Calculated properties

In-Ga-Zn oxide (amorphous, 2:1:2 metal atomic ratio), metal with a share of the trapped electrons at an O vacancy (charge 0) | HSE06 on r²SCAN geometries (remark: such values missed their lab check, which had only other elements; a learned potential made the glass; some sites may ionize in a larger cell) | site-averaged magnitude of C_Q for ¹¹⁵In (20 sites with In in that position) 216 MHz | ¹¹⁵In quadrupole coupling e²qQ/h (C_Q), smallest magnitude among 20 sites occupied by In 68 MHz | maximum magnitude of the ¹¹⁵In quadrupolar coupling constant C_Q over 20 In sites 394 MHz | standard deviation (1σ) of the magnitude of the ¹¹⁵In quadrupolar coupling constant C_Q over 20 In sites 96 MHz | absolute value of C_Q(¹¹⁵In), averaged over the 3 sites with 3-fold oxygen coordination 334 MHz | absolute value of C_Q(¹¹⁵In), averaged over the 12 sites with 4-fold oxygen coordination 210 MHz
amorphous In-Ga-Zn oxide (In:Ga:Zn = 2:1:3), metal with a share of the trapped electrons at an O vacancy holding one H (charge -1; with two electrons trapped on metals) | LAK on r²SCAN geometries (remark: such values missed their lab check, which had only other elements; a learned potential made the glass; most sites may ionize in a larger cell; some sites aren't minima in HSE06; some sites include a lasting rearrangement of the glass; most sites are probably less stable than at charge +1) | absolute value of C_Q(¹¹⁵In), averaged over the 4 sites with 5-fold oxygen coordination 294 MHz
In-Ga-Zn oxide (amorphous, 5:1:6 metal atomic ratio), nearest metal to an H on metal at an O vacancy holding one H (charge -1; with two electrons trapped on metals) | LAK on r²SCAN geometries (remark: such values missed their lab check, which had only other elements; a learned potential made the glass; most sites may ionize in a larger cell; some sites include a lasting rearrangement of the glass; most sites are probably less stable than at charge +1) | site-averaged magnitude of C_Q for ¹¹⁵In (8 sites with In in that position) 248 MHz | ¹¹⁵In quadrupole coupling e²qQ/h (C_Q), smallest magnitude among 8 sites occupied by In 126 MHz | maximum magnitude of the ¹¹⁵In quadrupolar coupling constant C_Q over 8 In sites 343 MHz | standard deviation (1σ) of the magnitude of the ¹¹⁵In quadrupolar coupling constant C_Q over 8 In sites 81 MHz
In-Ga-Zn oxide (amorphous, 3:2:1 metal atomic ratio), metal with a share of the trapped electrons at an O vacancy holding one H (charge -1; with two electrons trapped on metals) | LAK on r²SCAN geometries (remark: such values missed their lab check, which had only other elements; a learned potential made the glass; most sites may ionize in a larger cell; some sites include a lasting rearrangement of the glass; most sites are probably less stable than at charge +1) | mean magnitude of the nuclear quadrupole coupling constant C_Q of ¹¹⁵In over the 3 sites bonded to 4 O and 1 H 289 MHz | absolute value of C_Q(¹¹⁵In), averaged over the 10 sites with 5-fold oxygen coordination 174 MHz
amorphous InGaO_x (In/Ga = 3/1), metal with a share of the trapped electrons at an O vacancy (charge 0) | LAK on r²SCAN geometries (remark: such values missed their lab check, which had only other elements; a learned potential made the glass; most sites may ionize in a larger cell; some sites aren't minima in HSE06; some sites include a lasting rearrangement of the glass) | absolute value of C_Q(¹¹⁵In), averaged over the 14 sites with 5-fold oxygen coordination 200 MHz
a-In2O3, nearest metal to an H on metal at interstitial H (charge -1) | HSE06 on r²SCAN geometries (remark: such values missed their lab check, which had only other elements; a learned potential made the glass; some sites aren't minima in HSE06; some sites include a lasting rearrangement of the glass; most sites probably have a lower form) | site-averaged magnitude of C_Q for ¹¹⁵In (28 sites with In in that position) 231 MHz | ¹¹⁵In quadrupole coupling e²qQ/h (C_Q), smallest magnitude among 28 sites occupied by In 80 MHz | maximum magnitude of the ¹¹⁵In quadrupolar coupling constant C_Q over 28 In sites 505 MHz | standard deviation (1σ) of the magnitude of the ¹¹⁵In quadrupolar coupling constant C_Q over 28 In sites 90 MHz | mean magnitude of the nuclear quadrupole coupling constant C_Q of ¹¹⁵In over the 8 sites bonded to 4 O and 1 H 216 MHz | mean magnitude of the nuclear quadrupole coupling constant C_Q of ¹¹⁵In over the 16 sites bonded to 5 O and 1 H 244 MHz
amorphous InZnO_x (In/Zn = 5/1), metal with a share of the trapped electrons at interstitial H (charge -1; with two electrons trapped on metals) | HSE06 on r²SCAN geometries (remark: such values missed their lab check, which had only other elements; a learned potential made the glass; most sites may ionize in a larger cell; some sites aren't minima in HSE06; most sites include a lasting rearrangement of the glass; most sites are probably less stable than at charge +1) | absolute value of C_Q(¹¹⁵In), averaged over the 14 sites with 5-fold oxygen coordination 251 MHz
In-Ga-Zn oxide (amorphous, 4:1:1 metal atomic ratio), nearest metal to an H on metal at interstitial H (charge -1) | HSE06 on r²SCAN geometries (remark: such values missed their lab check, which had only other elements; a learned potential made the glass; some sites aren't minima in HSE06; some sites include a lasting rearrangement of the glass; most sites probably have a lower form) | site-averaged magnitude of C_Q for ¹¹⁵In (15 sites with In in that position) 267 MHz | ¹¹⁵In quadrupole coupling e²qQ/h (C_Q), smallest magnitude among 15 sites occupied by In 176 MHz | maximum magnitude of the ¹¹⁵In quadrupolar coupling constant C_Q over 15 In sites 397 MHz | standard deviation (1σ) of the magnitude of the ¹¹⁵In quadrupolar coupling constant C_Q over 15 In sites 69 MHz | mean magnitude of the nuclear quadrupole coupling constant C_Q of ¹¹⁵In over the 9 sites bonded to 4 O and 1 H 251 MHz
In-Ga-Zn oxide (amorphous, 1:1:4 metal atomic ratio), metal atom (of those within 4 Å) whose 1s level changes most at interstitial H (charge +1) | DFT-r2SCAN (remark: such values missed their lab check, which had only other elements; a learned potential made the glass; most sites include a lasting rearrangement of the glass) | site-averaged magnitude of C_Q for ¹¹⁵In (5 sites with In in that position) 274 MHz | ¹¹⁵In quadrupole coupling e²qQ/h (C_Q), smallest magnitude among 5 sites occupied by In 218 MHz | maximum magnitude of the ¹¹⁵In quadrupolar coupling constant C_Q over 5 In sites 361 MHz | standard deviation (1σ) of the magnitude of the ¹¹⁵In quadrupolar coupling constant C_Q over 5 In sites 56 MHz
In-Ga-Zn oxide (amorphous, 4:2:3 metal atomic ratio), metal with a share of the trapped electrons at an O vacancy holding one H (charge -1; with two electrons trapped on metals) | LAK on r²SCAN geometries (remark: such values missed their lab check, which had only other elements; a learned potential made the glass; most sites may ionize in a larger cell; some sites include a lasting rearrangement of the glass; most sites are probably less stable than at charge +1) | absolute value of C_Q(¹¹⁵In), averaged over the 10 sites with 4-fold oxygen coordination 242 MHz | absolute value of C_Q(¹¹⁵In), averaged over the 5 sites with 5-fold oxygen coordination 212 MHz
In-Ga-Zn oxide (amorphous, 2:1:1 metal atomic ratio), nearest metal to an H on metal at an O vacancy holding two H (charge 0) | DFT-r2SCAN (remark: such values missed their lab check, which had only other elements; a learned potential made the glass; some sites include a lasting rearrangement of the glass) | site-averaged magnitude of C_Q for ¹¹⁵In (8 sites with In in that position) 254 MHz | ¹¹⁵In quadrupole coupling e²qQ/h (C_Q), smallest magnitude among 8 sites occupied by In 114 MHz | maximum magnitude of the ¹¹⁵In quadrupolar coupling constant C_Q over 8 In sites 379 MHz | standard deviation (1σ) of the magnitude of the ¹¹⁵In quadrupolar coupling constant C_Q over 8 In sites 86 MHz | mean magnitude of the nuclear quadrupole coupling constant C_Q of ¹¹⁵In over the 5 sites bonded to 4 O and 1 H 278 MHz | mean magnitude of the nuclear quadrupole coupling constant C_Q of ¹¹⁵In over the 3 sites bonded to 5 O and 1 H 214 MHz
amorphous In-Ga-Zn oxide (In:Ga:Zn = 10:1:1), metal atom (of those within 4 Å) whose 1s level changes most at interstitial H (charge +1) | LAK on r²SCAN geometries (remark: such values missed their lab check, which had only other elements; a learned potential made the glass; some sites aren't minima in HSE06; some sites include a lasting rearrangement of the glass) | site-averaged magnitude of C_Q for ¹¹⁵In (22 sites with In in that position) 181 MHz | ¹¹⁵In quadrupole coupling e²qQ/h (C_Q), smallest magnitude among 22 sites occupied by In 57 MHz | maximum magnitude of the ¹¹⁵In quadrupolar coupling constant C_Q over 22 In sites 285 MHz | standard deviation (1σ) of the magnitude of the ¹¹⁵In quadrupolar coupling constant C_Q over 22 In sites 66 MHz | absolute value of C_Q(¹¹⁵In), averaged over the 8 sites with 5-fold oxygen coordination 201 MHz | absolute value of C_Q(¹¹⁵In), averaged over the 13 sites with 6-fold oxygen coordination 166 MHz
In-Ga-Zn oxide (amorphous, 1:4:1 metal atomic ratio), metal with a share of the trapped electrons at interstitial H (charge -1; with two electrons trapped on metals) | LAK on r²SCAN geometries (remark: such values missed their lab check, which had only other elements; a learned potential made the glass; some sites may ionize in a larger cell; some sites aren't minima in HSE06; most sites include a lasting rearrangement of the glass; most sites are probably less stable than at charge +1) | site-averaged magnitude of C_Q for ¹¹⁵In (33 sites with In in that position) 313 MHz | ¹¹⁵In quadrupole coupling e²qQ/h (C_Q), smallest magnitude among 33 sites occupied by In 133 MHz | maximum magnitude of the ¹¹⁵In quadrupolar coupling constant C_Q over 33 In sites 505 MHz | standard deviation (1σ) of the magnitude of the ¹¹⁵In quadrupolar coupling constant C_Q over 33 In sites 83 MHz | absolute value of C_Q(¹¹⁵In), averaged over the 9 sites with 3-fold oxygen coordination 367 MHz | absolute value of C_Q(¹¹⁵In), averaged over the 16 sites with 4-fold oxygen coordination 311 MHz
In-Ga-Zn oxide (amorphous, 3:1:2 metal atomic ratio), nearest metal to an H on metal at interstitial H (charge -1) | DFT-r2SCAN (remark: such values missed their lab check, which had only other elements; a learned potential made the glass; some sites include a lasting rearrangement of the glass; most sites probably have a lower form) | site-averaged magnitude of C_Q for ¹¹⁵In (10 sites with In in that position) 328 MHz | ¹¹⁵In quadrupole coupling e²qQ/h (C_Q), smallest magnitude among 10 sites occupied by In 178 MHz | maximum magnitude of the ¹¹⁵In quadrupolar coupling constant C_Q over 10 In sites 575 MHz | standard deviation (1σ) of the magnitude of the ¹¹⁵In quadrupolar coupling constant C_Q over 10 In sites 129 MHz | mean magnitude of the nuclear quadrupole coupling constant C_Q of ¹¹⁵In over the 4 sites bonded to 4 O and 1 H 324 MHz | mean magnitude of the nuclear quadrupole coupling constant C_Q of ¹¹⁵In over the 6 sites bonded to 5 O and 1 H 331 MHz